DFT results

1. substitutionally Sb-doped MgZnO₂ (Pmc21, 6.25% of Zn sites, 1.3×10²¹ cm⁻³), ordered alloy, charge-neutral dopants repeated periodically, cell at the pristine-host r2SCAN lattice, dopant site symmetry m (Cs), spin-orbit omitted: LAK on r2SCAN geometries (remark: the same calculation in HSE06 missed its lab check; another form is close in energy, and other methods may prefer it) calculated change in Eg with doping (host-like valence edge to host-like conduction edge) 0.367 eV